First-principles data

a learned potential, on a structure that it relaxed and DFT didn't predicts that Ta4CN (P-3m1) (partner: sapphire(0001), face: (0 0 1)) has a work of adhesion to sapphire(0001) by a learned potential, on a structure that it relaxed and DFT didn't of 1.14 J/m² and a wetting ratio with sapphire(0001) by a learned potential, on a structure that it relaxed and DFT didn't of 0.17.